Calculations on Pd(100)|NiO|MgO at +2% strain with VASP (PBE+U) yield a work function Φ of 3.16 eV, an ordering energy of 34.5 meV and a work of separation (WoS) of 0.797 J/m².